First-principles data

With RPBE on r2SCAN geometries, we obtain for dissolved Al in Ti2N (P42/mnm) (rich limits set by the pure elements or spontaneous vacancies, ignoring other compounds) (remark: the same calculation in r2SCAN missed its lab check) an equilibrium activation energy for diffusion by the Ti vacancy mechanism, relative to its most stable site (Ti-rich limit) of 5.43 eV and a N-rich equilibrium activation enthalpy of diffusion via V_Ti, with its most stable site as the zero of energy of 3.66 eV.
Calculations on the N(O) defect in wurtzite zinc(II) oxide (in the q = -1 charge state) with DFT-r2SCAN yield a distance of the nitrogen atom from its nominal lattice position of 0.01 Å.
With ωB97M-V//ωB97X-D3(BJ), we obtain for the gas-phase dissociative electron attachment e⁻ + Ta(O)H(OiPr)2 → TaH(OiPr)2⁻ + O (remark: not checked against measurements) a thermodynamic energy threshold E_thr at 0 K of 8.13 eV.
Calculations on Ta migration by the interstitial mechanism in HfO2 (Pca21) (path: the lowest for long-range travel along one line, charge +2) with DFT-PBEsol (remark: depends on the cell's size; a rival form or path lies close; the supercell may bias an open shell's anisotropy; not checked against measurements) yield a strain derivative of the migration barrier for biaxial strain in the (001) plane (tensile positive) of -110 meV/% and a strain derivative of the migration barrier for uniaxial stress along [100] (tensile strain positive) of -96 meV/%.
Calculations on MoO2I2 + SiH4 → MoO2(SiH3)I + HI (silylation, gas phase) with CCSD(T)//ωB97X-D3(BJ) (remark: not checked against measurements; its basis overbinds saddles with such heavy atoms, so the barrier is probably too low) yield an activation enthalpy at 298 K relative to the separated reactants on the singlet surface of 155.1 kJ/mol.
Calculations on an O atom (bonded to 2 In and 1 Ga at 1.79 to 2.24 Å) in amorphous In-Ga-Zn oxide (In:Ga:Zn = 2:2:1) (defect-free, quenched sample 3) with r2SCAN with semicore states (remark: such values missed their lab check; a learned potential made the glass) yield an oxygen-17 quadrupolar coupling C_Q of 5.09 MHz.
With PBE0-D3(BJ)/SMD//B3LYP-D4, we obtain for Si–F bond scission via acid hydrolysis with H3O⁺(aq) in the post-halogen-etch silicon model cluster SiH2(SiH3)–F (3 additional explicit H₂O, etchant at 1 mol L⁻¹, associative reaction path) (remark: this method missed its lab check; probably too high, as the hydronium must stay beside the bond) a Gibbs free energy of the reactant complex relative to the separated reactants at 25 °C of 35.3 kJ/mol, a ΔGIM relative to the sum of the isolated reactants (adduct intermediate, T = 25 °C) of 48.5 kJ/mol, a ΔG‡ of the second TS (Si–F scission with H transfer, 25 °C) measured from the separated reactants of 71.3 kJ/mol and a G(product complex) − G(separated reactants) at 25 °C of 56.9 kJ/mol.
Calculations on an ordered monolayer of the thiol C6H5F9S (R-SH → RS* + H*, R = 1H,1H,2H,2H-perfluorohexyl, H* on a surface anion) on bare Cu2O(111) surface (1.61 molecules per square nanometre, with 1 in the computational cell) with rev-vdW-DF2 (remark: not checked against measurements; a non-stoichiometric surface may be more stable; includes a rearrangement of the surface) yield a ΔE_rxn per molecule (vs uncoated surface + gas, negative if favourable) of -2.49 eV and an area-normalised energy of reaction between the uncoated substrate and the vapour (negative when exothermic) of -4.0 eV/nm².
Calculations on a slab model of the orthorhombic Pca21 HfO2 (001) surface (free-standing, 6 cation layers) (polar axis ∥ c, per 1×2 cell of 52 Å²: 2 OH⁻ on the positive face, 2 H⁺ on the negative face, 1 Ba-for-Hf substitutions, 1 O vacancy, with Ba in the surface cation layer at the negative end of the polarization) with PBEsol on r2SCAN+rVV10 geometries (remark: the same calculation in r2SCAN+rVV10 missed its lab check; the doped film is only metastable with the dopants in the middle; includes a lasting rearrangement of the host with the dopants in the middle) yield a segregation energy from the film's middle (negative if favorable) of -2.584 eV per Ba.
Calculations on the reaction [C4H9S]* + Ru(EtCp)(dmpd) → dmpd* + [C4H9S]Ru(EtCp) (Ru(EtCp)(dmpd) = (2,4-dimethylpentadienyl)(ethylcyclopentadienyl)ruthenium) at a full inhibitor layer of butanethiol (bound by BuSH → C4H9S* + ½ H2; 5.6 per nm²) on bare TiN(100) surface (at a gas pressure of 10 Pa, in a 1.78 nm² simulation cell) with transition-state theory on rev-vdW-DF2//r2SCAN+rVV10 (remark: not checked against measurements; from a constrained structure, not a true saddle; the final products' energy is unknown; the reference layer relaxed to a lower form; with estimated vibrations) yield a common logarithm of the net per-site reaction rate in s⁻¹ at 150 °C, competition from other reactions ignored of -100.3, a common logarithm of the net per-site reaction rate in s⁻¹ at 250 °C, competition from other reactions ignored of -81.3 and a common logarithm of the net per-site reaction rate in s⁻¹ at 350 °C, competition from other reactions ignored of -68.4.
With optB88-vdW//rev-vdW-DF2, we obtain for the reaction C2H4* → CH2CH* + H* on Al-terminated Al3Ti(110) (remark: the same calculation in rev-vdW-DF2 missed its lab check) a transition-state energy relative to the adsorbed reactant of 0.88 eV and a transition-state energy referenced to the vapour-phase reactant of 0.38 eV.
Calculations on a pair of neutral Cr and Cu atoms in vacuum (lowest-lying state found, unrestricted orbitals) with scalar-relativistic r2SCAN yield a N↑ − N↓ at 1.2 Å separation of 5, a N↑ − N↓ at 1.3 Å separation of 5, a N↑ − N↓ at 1.4 Å separation of 5, a N↑ − N↓ at 1.5 Å separation of 5, a N↑ − N↓ at 1.6 Å separation of 5 and a N↑ − N↓ at 1.8 Å separation of 5.
Calculations on an antipolar Pbca ZrO2 (100) slab in vacuum (6 cation layers) (Miller indices referred to a 10.1 × 5.3 × 5.1 Å cell, 2 HF adsorbed per 27 Å² surface cell on each side) with r2SCAN+rVV10 (remark: not checked against measurements; sensitive to the arrangement of H) yield a magnitude of the vacuum-level offset between the two faces of 0.00 eV and an ionisation energy minus that of the adsorbate-free film (taken from the bulk valence band edge, mean of both sides) of 0.26 eV.
With RPBE//rev-vdW-DF2, we obtain for the reaction MoO(C6H6)* → MoO* + C6H6* on Mo(111) (remark: this method puts whole depositions too far uphill) a ΔE_rxn (species adsorbed separately) of 0.22 eV.
Calculations on a surface Ru atom (bonded to 9 Ru, and to Cl of the adsorbate; level with the adsorbate-free surface's top heavy atom; one of 6 alike) beside reacted GaCl3 (split into ClGa (on Ru) and 2 × Cl (on Ru)) on pristine ruthenium (0001) substrate (at a coverage of 0.99/nm²) with RPBE ΔSCF on r2SCAN+rVV10 geometries (remark: its lab check passed, but had no case like this; other products may be lower) yield a Ru 3d5/2 core-electron binding energy (CEBE) from EF on a scale anchored to one measured line of 279.76 eV and a Ru 3d5/2 relative binding energy (substrate line set to zero) of -0.24 eV.
Calculations on the elementary step CH3NCH2* → CH3NCH* + H* on the Si-terminated (210) surface of HfSi (cell with b < c < a) with r2SCAN+rVV10//rev-vdW-DF2 (remark: not checked against measurements) yield a ΔE_rxn (species adsorbed separately) of 0.09 eV.
Calculations on the reaction Si-O + HF → Si-F + H-O of one molecule with one Si-O bond in fluorinated silica glass (SiOF) at 7 at.% F (simulated as Si36F8O68) (attack on Si bonded to 1 F and 3 O, at one 1.62 Å bond chosen for a low-energy TS, the leaving O linking 2 Si at 122°) with r2SCAN+rVV10 (remark: this method missed its lab check on reaction energies; the glass is a bond-switching model; the attacked bond doesn't fully break) yield a change in Gibbs free energy on reaction at 1 bar per gaseous species and 25 °C of 0.27 eV, a change in Gibbs free energy on reaction at 1 bar per gaseous species and 400 °C of 0.80 eV and a change in Gibbs free energy on reaction at 1 bar per gaseous species and 900 °C of 1.47 eV.
Calculations on the gas-phase dissociative electron attachment e⁻ + SnMeBr2 → SnMeBr⁻ + Br with CCSD(T)//ωB97X-D3(BJ) (remark: not checked against measurements) yield a thermodynamic energy threshold E_thr at 0 K of 0.65 eV.
With HSE06//r2SCAN+rVV10, we obtain for hydroxylated anatase TiO2 (001) (4.7 terminal OH nm⁻²) loaded with 0.8 HCl nm⁻² (lateral cell area of 1.28 nm²) (remark: a rebuilt layer, which a real surface needn't reach) an Ev of the slab relative to E_vac of -8.32 eV and a lowest empty electronic level of the slab, measured from vacuum of -4.53 eV.
Calculations on F interstitial migration in zinc-blende SiGe (an ordered alloy, path: the lowest for long-range travel, charge -1) with DFT-PBEsol (remark: not checked against measurements) yield a ΔP_min, lowest principal value of the transition-state elastic dipole tensor less the orientational average of the ground-state one (P > 0 for expansion) of -5.9 eV, a middle eigenvalue of ΔP = P_saddle − ⟨P_ground state⟩, with ⟨ ⟩ the average over orientations (positive for lattice expansion) of -0.2 eV and a highest principal value of the activation elastic dipole tensor (saddle point minus orientation-averaged ground state, positive for expansion) of 7.9 eV.
With DFT (LDA), we obtain for the polar Pca2₁ phase of ZrO2 with 6.25 cat.% Y and 6.25 cat.% Nb ((001) thin film, in-plane biaxial strain 0%, one Zr28Y2Nb2O64 quasirandom supercell, homogeneous ferroelectric switching along the polar/spacer layer-exchange path) (remark: not checked against measurements) a transition-state energy for polarization switching, relative to the initial polar state of 32.6 meV per formula unit, an energy of the polarization-reversed state with respect to the starting state, for a fixed dopant arrangement of -1.4 meV per formula unit and a ferroelectric polarization Ps along c, half of the total reversal 2P_s of 56.1 μC/cm².
With r2SCAN+rVV10, we obtain for 5-layer WSe2 with AbA CaC AcA CaC AbA stacking (site letters run upward through the stack, cations lowercase and anions uppercase) a perpendicular separation of neighbouring atomic planes across the gap between layers 1 and 2 from the bottom of 3.279 Å, a perpendicular separation of neighbouring atomic planes across the gap between layers 2 and 3 from the bottom of 3.258 Å, a perpendicular separation of neighbouring atomic planes across the gap between layers 3 and 4 from the bottom of 3.258 Å and a perpendicular separation of neighbouring atomic planes across the gap between layers 4 and 5 from the bottom of 3.279 Å.
Calculations on the Cl_Cu–P_Cu defect pair in Cu (copper) (Fm-3m) (108-site supercell, pair separation 4.59 Å, lattice-site separation 4.37 Å, 2 common host neighbors) with RPBE on rescaled r2SCAN geometries (remark: the same calculation in r2SCAN missed its lab check on indium's pairs in Cu and Ag) yield an E_bind (> 0 attractive, < 0 repulsive) of -0.051 eV.
Calculations on the three-layer twin on (111) in Pd (palladium) (Fm-3m) (both interfaces combined) with DFT-r2SCAN (remark: rough) yield a dilatation normal to the fault plane of 0.04 Å.